Hf2SiN4 (P-3m1, No. 164) by SevenNet-0 (machine-learned potential) (remark: doubtful: the cell is unstable against strain in DFT) -> incompressibility 167 GPa
Ga5N2As3 (R3m, No. 160), in the Ga5N2P3 lattice by HSE -> DOS near EF (about ±0.2 eV) 0.045 states/eV per atom
TiTaW2 (Pmmm, No. 47) by MS-PBEl -> DOS near EF (about ±0.2 eV) 1.200 states/eV per atom, mean Fermi velocity ⟨vF⟩ 4.589 10⁵ m/s
Mg2SeTe (P4/mmm, No. 123) by GGA-PBEsol -> cell volume per atom 23.1 A^3/atom
CuGa3P2Se2 (P-4m2) by r²SCAN -> min. optical phonon freq. at Γ (imag. as negative) 60.52 1/cm
NbTa2W3 (P4/mmm, No. 123) by GGA-PBEsol -> formation energy from the elements -0.08 eV/atom
PtNi (R-3m, No. 166), -0.5% biaxial strain parallel to (11-20) by DFT-LDA -> cell volume per atom 12.6 A^3/atom
Ga2Se2Te (R3m, No. 160), in the Sb2Se2Te lattice by r2SCAN+rVV10 -> min. optical phonon freq. at Γ (imag. as negative) -147.8 1/cm